Formula, Symmetry, System, Functional, Remark, Defect formation enthalpy ΔHf [eV]
Cu4 Mg1 Sc2 Y1, "R-3m, #166", "neutral vacant Sc site (Va_Sc), 32-atom cell, from the pure elements", HSE06, doubtful: it includes the strain energy of another functional's geometry, 1.87
Rb2SiH5F, I4mm, "neutral F vacancy, 36-atom cell, from the pure elements", SOGGA, -, 5.76
F4 O2 Os1 Rb2, "C2/m, #12", "neutral vacant Os site (Va_Os), 36-atom cell, from the pure elements", SevenNet-0 (machine-learned potential), -, 5.98
Cr2 O8 Pb1 Tl2, "R-3m, #166", "neutral vacant Cr site (Va_Cr), 26-atom cell, from the pure elements", r²SCAN+rVV10, -, 10.99
Hf1 S7 Se1 Zr3, "P3m1, #156", "neutral vacant Zr site (Va_Zr) (site 1 of 3), 36-atom cell, from the pure elements", r²SCAN+D3(BJ), -, 7.78
Ag3 Au8 In2, "Cmmm, #65", "neutral interstitial H atom (H_i), 26-atom cell, from the pure elements", PBEsol, -, 0.43
Al12 Ga3 Zn1, "P4/mmm, #123", "neutral Al antisite on the Ga site (Al_Ga) (site 1 of 2), 32-atom cell, from the pure elements", r²SCAN+D3(BJ), doubtful: it includes the strain energy of another functional's geometry, -0.19
Au7 La1 Zn5, "C2, #5", "neutral interstitial O atom (O_i), 26-atom cell, from the pure elements", MACE-MPA-0 (machine-learned potential), doubtful, -1.84
Ag4 Cu1 In1, "P4/mmm, #123", "neutral vacant Cu site (Va_Cu), 24-atom cell, from the pure elements", PET-OMAD-S (machine-learned potential), -, 0.51
Ag1 Sc4 Zn5, "P4/mmm, #123", "neutral interstitial H atom (H_i), 40-atom cell, from the pure elements", vdW-DF3-opt2, doubtful: it includes the strain energy of another functional's geometry, -0.20
Co7 Ni5, "Pmm2, #25", "neutral vacant Co site (Va_Co) (site 1 of 5), 36-atom cell, Ni-rich", HSE06, doubtful: it includes the strain energy of another functional's geometry, 0.46
Hf1 Pt9 Sc2, "P4/mmm, #123", "neutral vacant Pt site (Va_Pt) (site 4 of 4), 24-atom cell, from the pure elements", LDA, doubtful: it includes the strain energy of another functional's geometry, 2.66